Calculated properties

Within harmonic transition-state theory on optB88-vdW//rev-vdW-DF2, *SiCl2CH2CHCH2 decomposition to *CH2CHCH2 + *SiCl2 over the Ni/Si-terminated (010) facet of NiSi (lattice constants b < a < c) (remark: the same calculation in rev-vdW-DF2 missed its lab check on barriers; the saddle has no imaginary mode on a rigid slab) is found to have a log10 k_fwd (s⁻¹) at 200 °C of 0.3, a log10 k_fwd (s⁻¹) at 300 °C of 2.4, a log10 k_fwd (s⁻¹) at 400 °C of 4.0 and a log10 of the reverse rate constant in s⁻¹ at 300 °C, per site at unit coverages of 3.8. The reaction Ge-O + CH3OH → Ge-OCH3 + H-O of one molecule with one Ge-O bond in amorphous GeO2 (at one 1.74 Å bond picked as typical, with the attacked Ge bonded to 4 O, and the leaving O to 2 Ge at an angle of 126° to the bond) was studied in PBE0-D3(BJ) on r²SCAN+rVV10 geometries (remark: a learned potential made the glass; the highest of 2 saddles), where its calculated E_g(Γ) at the transition state equals 5.34 eV. Within optB88-vdW//rev-vdW-DF2, CH3CH2CH2 adsorbed on Al/Cu-terminated η2-CuAl(001) (axes b < c < a) (remark: the same calculation in rev-vdW-DF2 missed its lab check) is found to have a formation energy ΔE_f with respect to gaseous CH4 and H2 of 1.08 eV. One impact of a neutral 35 eV Ar atom on Mo(110), with half a layer of O in threefold hollows (2×1) (incident along the normal, aimed at a point 0.1 Å from the middle of the widest gap between the top atoms, on a line that passes 1.57 Å from Mo 0.1 Å below the top and 1.60 Å from Mo 0.1 Å below the top, slab at 0 K, at the moment of the greatest force on the projectile) was studied in r²SCAN+rVV10 on r²SCAN geometries (remark: not checked against measurements; one trajectory, not a mean), where its potential energy referenced to the undisturbed surface and a distant projectile equals 18.44 eV. Within one-shot HSE06 on r²SCAN+rVV10 orbitals and geometries, a Pca2_1 ZrO2 (001) slab in vacuum (6 cation layers) (polar axis [001], 3 H2O added to each side of the 27 Å² surface cell, positive and negative refer to the as-cut polarization) (remark: the same calculation in r2SCAN+rVV10 missed its lab check; the film left that phase as it relaxed, and what it became depends on the search; rough, as the bare film leaves this phase) is found to have an adsorption energy per H2O relative to the bare film (negative if favorable) of -0.944 eV. Within PBEsol, Ti substituting for W at the coincidence interface of tetragonal WSi2(110) with N-terminated TiN(111) (one solute atom per 0.71 nm², matched at 4:9 surface cells, rotated by 0.2°, TiN strained by 1.2% and 0.4%) (remark: the same calculation in r2SCAN missed its lab check; an idealized interface, with no sites tried inside the TiN; the fracture surfaces are metastable) is found to have a Rice-Wang strengthening energy per solute atom (positive = strengthening, negative = embrittling), solute remaining on the WSi2 surface of 0.82 eV. Within r²SCAN+rVV10, the etch step (*Ge)2(*GeF)GeF + Br2(g) → (*Ge)2GeBrF + *GeBrF (Br2 breaking the Ge-Ge dimer bond) on Ge(100)-(2×1), with one F on each dimer atom (1.28 nm² cell) (remark: not checked against measurements) is found to have a binding energy of the reactant to the surface (negative if bound) of -0.31 eV and a ΔE_rxn from isolated reactants to product of -2.93 eV. Within HSE06 on r²SCAN geometries, Zn substituting for Al at the Al core of a 30° Shockley partial in aluminium phosphide (F-43m) (Burgers vector 1/6⟨112⟩, line along ⟨110⟩, glide plane (111), core structure: glide set, with its core atoms paired along the line, one defect per 15.5 Å of line) (remark: not checked against measurements) is found to have a most stable charge state at the dislocation core with the Fermi level 55% of the way up the gap of 1 e, a stable q (bulk site, E_F 55% of the way from VBM to CBM) of -1 e and a charge transition level ε(0/-1) in the bulk, relative to the VBM of 0.19 eV. Within ωB97M-V/SMD//B3LYP-D4, the aqueous cleavage of the Si-N bond of Si(SiH3)3-NHSiH3 (a cluster model of silicon-rich nitride) by HF with H3O⁺ (3 further explicit waters, etchant at 1 mol/L, its parts already together, associative path) (remark: this method missed its lab check) is found to have a ΔG of the reactant complex vs. separated reactants (25 °C) of 11.8 kJ mol⁻¹, a ΔG‡(TS1) relative to separated reactants (Si–F formation + 2 H transfers, 25 °C) of 12.7 kJ mol⁻¹, a Gibbs energy of the addition intermediate at 25 °C measured from the isolated reactants of -5.6 kJ mol⁻¹ and a ΔG of the product complex vs. separated reactants (25 °C) of -44.5 kJ mol⁻¹. Within rev-vdW-DF2//r²SCAN+rVV10, the etch step (*Si)(*SiH)2Si• + ClF3(g) → (*Si)(*SiH)2SiF + ClF2(g) (the dangling bond taking F from ClF3) on H/Si(110) at a coverage of one H on every top-layer Si atom (1.25 nm² slab model) (remark: r2SCAN+rVV10 missed its lab check on barriers; a structure isn't fully relaxed; no saddle was found; other bonds change too; semilocal DFT tends to lower or remove radicals' barriers) is found to have a ΔE_overall (maximum of later-state minus earlier-state energy, incl. desorption) of 2.28 eV. the reaction Hf(HN(CH3)2)(N(CH3)2)2CpN* → Hf(N(CH3)2)2CpN* + HN(CH3)2* on Hf/N-terminated HfN(100) was studied in rev-vdW-DF2 (remark: this method missed its lab check; the barrier may be far too high, as the path may not begin at the reactant's lowest pose), where its activation barrier relative to the adsorbed reactant equals 1.04 eV. B on Si's site next to Cl on C's site in 4H-SiC (P63mc) (4H polytype, charge 0, on the C site with 4 Si at 1.88 to 1.90 Å and the Si site with 4 C at 1.88 to 1.89 Å) was studied in r2SCAN, where its mean Bader charge per atom for 2 C atoms lying 3.9 Å from the defect center equals -2.74 e and its Bader charge on a single C atom at 4.1 Å from the defect centre equals -2.74 e. Within BEEF-vdW on rescaled rev-vdW-DF2 geometries, outward F diffusion at Ti5Si3(0001) (Si/Ti termination) (F coverage 10.4 atoms/nm² (5 per cell), most weakly bound atom moving from its most stable subsurface site (depth ≤ 2.15 Å) to its most stable surface site, the rest staying adsorbed) (remark: not checked against measurements) is found to have an overall classical barrier height (ZPE excluded) of 2.21 eV. An ordered monolayer of the carboxylic acid C3H6O2 (R-COOH → RCOO* + ½ H2, R = ethyl) on clean Au(111) single-crystal surface (grafting density 3.92 molecules/nm², 2 per simulation cell) was studied in optB88-vdW on rev-vdW-DF2 geometries (remark: not checked against measurements; without the herringbone reconstruction), where its grafting energy per molecule from the vapour onto the ungrafted surface (favourable when negative) equals 0.01 eV. A N substitutional on Sb in zinc-blende aluminium antimonide (defect charge -1, spin magnetic moment 1 μ_B) was studied in PBEsol (remark: its small supercell probably lowers the symmetry), where its distance between N and its 4 nearest Al neighbours equals 2.02 angstrom and its radial force constant k_r between N and each of its 4 nearest Al neighbours equals 3.8 eV/Å². Within ωB97M-V//ωB97X-D3(BJ) (ωB97X-V for some structures), the gas-phase addition Mo((CH3)3CN)2Cl2 + N2H4 → Mo((CH3)3CNH)((CH3)3CN)(NH2NH)Cl2 (remark: not checked against measurements) is found to have an enthalpic barrier at 298 K from infinitely separated reactants along the singlet reaction path of 55.5 kJ mol⁻¹. The Fe–S complex (Fe_Ga–S_O) in monoclinic gallia (charge +2, spin 5/2, on the O site with 3 Ga at a mean 1.91 Å and the Ga site with 6 O at a mean 2.00 Å, about C1 symmetry, nucleus: O with 3 Ga at 1.88 to 2.13 Å and 1 Fe at 2.02 Å, 2.02 Å from the atom with the most spin) was studied in PBEsol on HSE06 geometries, where its ¹⁷O isotropic hyperfine coupling constant equals -10.9 MHz, its A_dip(¹⁷O) (A∥ = A_iso + 2A_dip) equals -3.09 MHz, its nuclear quadrupole coupling constant of ¹⁷O equals -2.72 MHz and its net unpaired spin inside the atomic Voronoi polyhedron equals 0.115 electrons. gaseous Cd2Br4 in the saturated vapor over solid CdBr2 (layered structure, space group R-3m, 1 formula unit per primitive cell) was studied in r²SCAN+rVV10//rev-vdW-DF2 (remark: the same calculation in rev-vdW-DF2 missed its lab check on differences between like compounds; melting and decomposition are ignored; the volume may be wrong, to judge by measurements), where its equilibrium mole fraction at the temperature corresponding to a vapor pressure of 1 mmHg equals 0.0065. Within PBEsol ΔSCF on r²SCAN geometries, Sn on Hf's site next to Zr on Hf's site in monoclinic HfO2 (P21/c) (charge -2, atom: Sn with 7 O at 2.14 to 2.60 Å, part of the defect) (remark: such values missed their lab check, which had only other elements) is found to have a Sn 3d core-level binding energy shift relative to substitutional Sn on the Hf site in charge state 0 of -2.16 eV. Within rev-vdW-DF2, the band of the O-H stretch of OH bonded to Hf (the higher in wavenumber of 2 such; one mode per cell) at the reacting site after the step Hf-O-H* + Ti(OMe)4 → Hf-O-Ti(OMe)3* + MeOH (earlier: HfCl4 binds at O-H and loses Cl as HCl, then H2O replaces the grafted group's Cl with OH, releasing HCl (three times)) on α-cristobalite SiO2(101) with a single-silanol density of 4.9 nm⁻² (A_cell = 1.6 nm²) (remark: such values missed their lab check in r2SCAN+rVV10; the product may have lower forms) is found to have a vibrational frequency in the harmonic approximation of 3765 cm^-1. K at an interstitial site in Ge4SeS3 (P-1) (atomically ordered alloy) was studied in DD-RSH-CAM (remark: the guest may have taken a host atom's site; this charge state isn't settled), where its nearest-neighbour K–S distance, charge state +1 equals 2.97 angstrom, its nearest-neighbour K–S distance, charge state 0 equals 2.99 angstrom and its nearest-neighbour K–S distance, charge state -1 equals 3.00 angstrom. Within r2SCAN, the 24 non-hydroxyl O atoms (those within 4 Å of the defect) at an O vacancy holding two H (charge +2; as one H on metal and a hydroxyl; the missing O was bonded to 1 In and 2 Ga; nearest metals Ga at 1.8 Å, Ga at 2.0 Å, In at 2.6 Å, In at 3.3 Å and In at 3.3 Å) in amorphous In-Ga-O with In:Ga = 2:1 (remark: not checked against measurements; a learned potential made the glass; includes a lasting rearrangement of the glass; without the cell's charged background, about 0.2 eV higher per unit of positive charge) is found to have a mean O 1s ΔBE (initial state, same atoms, defective minus defect-free) of 0.16 eV. Within HSE06 on r²SCAN geometries, an O atom (bonded to 2 In and 1 Ga; 3.85 Å from the defect) at interstitial H (charge +1; as a hydroxyl; nearest metals Ga at 2.4 Å, Zn at 2.5 Å, Ga at 3.1 Å, Ga at 3.2 Å and Ga at 3.3 Å) in amorphous indium gallium zinc oxide with an atomic ratio of In:Ga:Zn = 1:4:1 (remark: such values missed their lab check; a learned potential made the glass; includes a lasting rearrangement of the glass) is found to have a ¹⁷O quadrupole coupling C_Q (eQV_zz/h) of 5.42 MHz. Within HSE06, an O vacancy with added H and F near the interface of HfO2/SiO2 on Si(001) (0.1 Å from the upper (001) face of Si, interface 1, into amorphous SiO2) (remark: one site in one model; not checked against measurements) is found to have a passivation ΔE referenced to molecular H2 and F2, midgap Fermi level of Si, negative if exothermic of -4.01 eV and a passivation reaction energy (negative if exothermic) from HF (Fermi level at mid-gap of Si) of -1.11 eV.